crystal & case & method & remark & mean cation–anion relative polar displacement along the plane normal in the bulk [Å] \\
\hline
shorted metal-ferroelectric-metal structure of Pca2_1 Hf0.5Zr0.5O2(001) with N-terminated TiN(111) as top and bottom electrodes & cation-ordered alloy, 8 cation planes thick, rocksalt TiN coherently strained to the film, sharp interfaces, no domain walls, P with respect to cubic fluorite, hydrogen excess of 1/2 per outermost cation at the upper interface, P away from that interface & r2SCAN+rVV10 & not checked against measurements & 0.29 \\
a shorted capacitor of polar (Pca21) Hf0.5Zr0.5O2 (001) between N-ended ZrN(111) electrodes & 8 cation planes thick, ordered alloy, rock-salt ZrN strained to fit the film, abrupt single-domain model, polarization counted from cubic fluorite & r2SCAN+rVV10 & not checked against measurements & 0.29 \\
Pca2_1 Hf0.5Zr0.5O2(001) ferroelectric capacitor with Si-terminated CoSi2(001) electrodes under short-circuit boundary conditions & 8 cation planes thick, ordered alloy, fluorite-type CoSi2 strained to fit the film, abrupt single-domain model, polarization counted from cubic fluorite, with 1 O added for each outermost cation at its top interface, polarized toward the top interface & r2SCAN+rVV10 & not checked against measurements & 0.29 \\